DFT results

| compound | space group | case | functional | remark | result |
|---|---|---|---|---|---|
| one Mo atom on free-standing monolayer 1H-MoS2 with Re in place of one Mo | - | where it lands, in a periodic sheet of 81 atoms | r2SCAN+rVV10 | - | ε_HOMO relative to E_vac on the atom's side -5.01 eV; bottom empty electronic level, measured from the vacuum level on the side where the atom sits -4.32 eV |
| gas-phase dissociative ionization e⁻ + ZnCl(OEt) → Zn(OEt) + Cl⁺ + 2 e⁻ | - | - | CCSD(T)//ωB97X-D3(BJ) | not checked against measurements | minimum energy thermochemically required for the reaction at 0 K 17.45 eV |
| non-crystalline SiO₂ with 4.1 surface OH groups per square nanometer | - | reaction Mo(CO)6 → Mo(CO)5* + CO at a full inhibitor layer of butyltrihydroxysilane (bound by Si(nBu)(OH)3 + H* → SiC4H11O2* + H2O; 2.8 per nm²), 1.45 nm² cell | ωB97M-V//r2SCAN+rVV10 | not checked against measurements; from a constrained structure, not a true saddle; one patch of a glass that a learned potential made; the slab has a lower form | energy of the transition state with respect to the separated reactants 0.89 eV; activation barrier from the adsorbed state 1.61 eV; increase in TS energy caused by the inhibitor, relative to the uninhibited surface, each at its best site 0.67 eV |
| aqueous [Zn(NH3)2(H2O)4]²⁺ | - | octahedral, singlet | B3LYP-D4/C-PCM with no outer waters | - | bond distance d(O–H) for the H with the most positive atomic charge 0.971 Å; zero-point energy 453.8 kJ mol⁻¹; number of atoms coordinated to Zn 6 |
| amorphous In-Ga-Zn-O (In:Ga:Zn = 2:1:1) | - | O atom (bonded to 2 In and 1 Ga; 3.26 Å from the defect) at an O vacancy (charge +2; the missing O was bonded to 2 In and 1 Zn; nearest metals In at 2.2 Å, Zn at 2.4 Å, In at 2.4 Å, In at 3.1 Å and Zn at 3.2 Å) | r2SCAN | such values missed their lab check; a learned potential made the glass | oxygen-17 quadrupolar coupling C_Q 5.49 MHz; electric field gradient asymmetry parameter 0.32 |
| hydrolysis of the Ge-H bond of GeH(SiH₃)₂-H (SiGe cluster model) in water | - | 3 further explicit waters, in pure water, direct path with no adduct | DLPNO-CCSD(T)/CBS//B3LYP-D4 plus ωB97M-V/SMD solvation | this method missed its lab check; ωB97M-V's barriers for Ge and SiGe are far above those from measured etch rates | activation free energy at 25 °C (largest rise from the reactants or any earlier minimum) 210.4 kJ mol⁻¹; decadic logarithm of the Eyring–Polanyi rate per bond in s⁻¹ at 25 °C in neat water -24.1 |
| non-crystalline HfO₂ with 6.7 surface OH groups per square nanometer | - | reaction [I]* + Hf(NMe2)4 → NMe2* + [I]Hf(NMe2)3 (Hf(NMe2)4 = tetrakis(dimethylamido)hafnium) at a full inhibitor layer of iodoethane (bound by EtI → C2H5* + I*; 1.7 per nm²), 1.19 nm² cell, gas at 10 Pa | transition-state theory on rev-vdW-DF2//r2SCAN+rVV10 | not checked against measurements; crowded by its periodic images; from a constrained structure, not a true saddle; one patch of a glass that a learned potential made; other bonds change too; the adsorbed product is only the whole precursor, with a bridging ligand; the constraint may raise the top; with estimated vibrations | log10 of the net rate per site in s⁻¹ at 150 °C, ignoring competing reactions -8.2; log10 of the net rate per site in s⁻¹ at 250 °C, ignoring competing reactions -8.1; log10 of the net rate per site in s⁻¹ at 350 °C, ignoring competing reactions -8.0 |
| hydroxylated (1̄11) surface of monoclinic ZrO₂, with 4.5 bridging OH groups per nm² | - | inhibitor layer of (dimethylamino)trimethylsilane (bound by SiMe3(NMe2) + H* → SiC3H9* + C2H7N), 1.33 nm² cell, 0.8 molecules per nm² | r2SCAN+rVV10 | - | vacuum-aligned highest occupied level of the slab -6.30 eV; energy of the slab's lowest empty electronic level with the vacuum level at zero -1.91 eV |
| a Si vacancy near the interface of SiO2 on Si0.75Ge0.25(001) strained to Si | - | 8.9 Å into the Si0.75Ge0.25 from interface 2, at a site bonded to 1 Ge + 3 Si | HSE06 | one site in one model | net spin magnetic moment in charge state -1 1 μB; minimum Si–Si distance across the vacancy (q = -1) 2.70 Å; largest Hirshfeld atomic magnetic moment, on Ge, in charge state -1 0.38 μB |
| initially bare AlN(10-10), after adsorbing 9.7 HBr per nm² | - | 0.93 nm² cell | r2SCAN+rVV10 | a rebuilt layer, which a real surface needn't reach | vacuum level offset between the modified and unmodified surfaces (modified minus unmodified), referenced to the bulk-like region of the slab 2.79 eV |
| (0001)-oriented graphite | - | one impact of a neutral 30 eV Ar atom, incident along the normal, aimed at a point 0.1 Å from the middle of the widest gap between the top atoms, on a line that passes 1.32 Å from C at the top and 1.36 Å from C at the top, slab at 0 K, depths below the host's highest atom, negative above it | r2SCAN molecular dynamics | one trajectory, not a mean | rise in potential energy 1.1 fs into the simulation -0.02 eV; rise in potential energy 6.5 fs into the simulation 0.46 eV; rise in potential energy 12 fs into the simulation 3.78 eV; rise in potential energy 18.4 fs into the simulation 14.34 eV; rise in potential energy 20 fs into the simulation 16.63 eV; rise in potential energy 43.9 fs into the simulation 18.81 eV |
| gaseous SiCl3(NH2)⁺ | - | doublet, cation of: aminotrichlorosilane | ωB97X-D3(BJ) | - | shortest distance from the central silicon atom to a ligand chlorine atom 1.978 Å; longest center-to-ligand Si–Cl distance 1.992 Å; Si–N interatomic distance 1.843 Å; minimum Cl-Si-Cl angle 115 deg; ∠(Cl–Si–Cl)_max 116 deg; minimum Cl-Si-N angle 97 deg |
| amorphous In-Ga-Zn oxide (In:Ga:Zn = 5:1:3) | - | O atom (bonded to 2 In, 1 Ga and 1 Zn; 2.79 Å from the defect) at an O vacancy holding one H (charge -1; as H on metal; the missing O was bonded to 1 Ga and 2 Zn; nearest metals In at 1.6 Å, In at 1.8 Å, Zn at 1.9 Å, Zn at 3.5 Å and In at 3.6 Å) | LAK on r2SCAN geometries | such values missed their lab check; a learned potential made the glass; it may ionize in a larger cell; metals trap two of the electrons, and in HSE06 such forms are almost never as stable as charge +1 | oxygen-17 quadrupolar coupling C_Q 3.27 MHz |
| gas-phase dissociative electron attachment e⁻ + SiMe2Cl → SiMe2 + Cl⁻ | - | - | r2SCAN-D4//ωB97X-D3(BJ) | not checked against measurements | minimum energy thermochemically required for the reaction at 0 K 0.54 eV |
| substitutional N at the O site in amorphous InGaZnO₄ | - | at an O site originally bonded to Ga at 1.83 Å, In at 2.11 Å, In at 2.18 Å, In at 2.27 Å | HSE06 | a learned potential made the glass; not checked against measurements, and a related check on crystals missed; a single hole may be bound too weakly; one site in one model | U_eff -0.62 eV |
| gas-phase reaction ZrF4(OMe2) → ZrF4 + Me2O | - | - | r2SCAN-D4//PBE0-D3(BJ) | not checked against measurements | bond dissociation enthalpy at 298 K 79.4 kJ mol⁻¹ |
| borophosphosilicate glass with three B and two P to 14 Si (modelled as Si28B6P4O75) | - | one CO2 molecule, at one cell's bottleneck, in a ring of 6 Si, 2 B and 8 O atoms, centred 2.46 Å from the nearest atom of the undisturbed glass, closest contact O to O 2.51 Å | transition-state theory on r2SCAN+rVV10 | not checked against measurements; the glass is a bond-switching model; uncertain by an order of magnitude or more; a real film may be far more permeable | log₁₀ gas permeability in mol·m/(m²·s·Pa), that cell, dilute limit, 200 °C -24.5; log₁₀ gas permeability in mol·m/(m²·s·Pa), that cell, dilute limit, 400 °C -21.9; log₁₀ gas permeability in mol·m/(m²·s·Pa), that cell, dilute limit, 900 °C -19.1 |
| tetragonal LaCo₂B₂ | I4/mmm, no. 139 | r2SCAN structure | LAK + Boltzmann transport with a constant relaxation time | the same calculation in r2SCAN missed its lab check on Hall coefficients for a constant mean free path | weak-field ordinary Hall coefficient at 295 K with the magnetic field along the a axis 0.283 ×10⁻¹⁰ m³/C; weak-field ordinary Hall constant at 295 K for a c-axis field (positive if hole-like) 4.10 ×10⁻¹⁰ m³/C; ordinary R_H at 295 K (low-field limit, directional average, negative if electron-like) 1.56 ×10⁻¹⁰ m³/C |
| [AsO₂(OH)₂]⁻ + C₄H₆O₆ = [As(C₄H₃O₆)(OH)₃]⁻ + H₂O (aqueous) | - | ligand, in any protonation state: L-tartrate | r2SCAN-D4/SMD//B3LYP-D4 with no outer waters | not checked against measurements, and ωB97M-V/SMD's mean absolute error on binding constants is 8.1 log units | log K_eq at 25 °C 5.9 |
| gas-phase abstraction Pt(CH3)2(cod) + Cl → Pt(CH2)(CH3)(cod) + HCl | - | cod: 1,5-cyclooctadiene | PW6B95-D3(BJ)//ωB97X-D3(BJ) | the same calculation in ωB97M-V missed its lab check on transition metals' reaction enthalpies | 298 K reaction enthalpy -28.0 kJ mol⁻¹ |
| anatase (TiO₂) | - | Ti-site vacancy, charge -3, spin 1/2, about C2v symmetry | HSE06 | this charge is never the stable one | total oxygen spin population 1.06 electrons; total titanium spin population -0.06 electrons |
| gaseous CoBr(CO)2⁺ | - | quartet, cation of: bromodicarbonylcobalt | ωB97X-D3(BJ) | - | vibrational zero-point energy 0.428 eV; lowest harmonic vibrational frequency 36 1/cm; maximum harmonic wavenumber ν̃_max 2353 1/cm |
| interstitial C near the interfaces of SiO₂ on 4H-SiC(0001) and (000-1) | - | 0.6 Å into the amorphous SiO2 from interface 2, the C face, (000-1), of 4H-SiC against SiO2, bonded to 1 C + 2 O at charge +2, bonded to 1 C + 1 H + 1 O + 1 Si at charge -2, Fermi level at the VBM of 4H-SiC, against graphite | HISS | one site in one model; includes a wider rearrangement of the stack; the defect moves or rebonds away from this site; not checked against measurements | E_form(q = -2) 10.03 eV |
| wurtzite AlN containing 16.7 at.% indium relative to total cations | - | (0001) film at -1% biaxial strain, one quasi-random Al40In8N48 cell | LDA | not checked against measurements | static dielectric constant perpendicular to c at fixed strain 8.54; ε_33^S (static) 9.91 |